{"compound": "rhodium metal (Rh)", "space_group": "Fm-3m, cubic", "system": "solute element Co at the (111)-oriented free surface, Co adsorbed at a threefold hcp site on the terrace, one every 8.0 Å along the step direction, unreconstructed (332) vicinal with 12.3 Å wide terraces and close-packed type-B steps (triangular microfacets)", "method": "LDA on rescaled PBEsol geometries", "Co magnetic moment [μB]": 1.9}
{"compound": "trimolybdenum silicide (Mo3Si)", "space_group": "Pm-3n, cubic", "system": "Co diffusion by exchange with a vacancy, substituting for Mo, as a complex with a vacant Mo site", "method": "optB86b-vdW on r2SCAN geometries", "magnetic moment of Co in the lowest-energy state [μB]": 0}